DFT results

Task: estimate the r2SCAN+rVV10 result for the band of the antisymmetric C-H stretch of CH3 bonded to C (2 modes per cell) at the reacting site after the step O-H* + Hf(MeCp)2Me(OMe) → O-Hf(MeCp)Me(OMe)* + MeCpH on (101) surface of α-cristobalite SiO2 with 4.9 Q³ silanols/nm² (1.6 nm² cell) (remark: such values missed their lab check in r2SCAN+rVV10; the product may have lower forms).
Answer: intensity-weighted harmonic frequency ΣI_iω_i/ΣI_i 3090 cm^-1, band position with Morse anharmonic correction 2960 cm^-1 and harmonic vibrational frequency upon H-to-D isotopic substitution 2288 cm^-1